{"formula": "Zr4Ti2NbN7", "sg": "R-3m", "case": "C_{N} (site 3 of 4), 14.3% C doping", "xc": "optB86b-vdW", "near-Fermi-level density of states (DOS, window half-width ≈ 0.4 eV) [states/eV per atom]": 0.376}
{"formula": "Mg3ZrIr4", "sg": "Im-3m", "case": "neutral Ir_{Zr}, 32-site supercell", "xc": "rSCAN", "near-Fermi-level density of states (DOS, window half-width ≈ 0.4 eV) [states/eV per atom]": 0.429}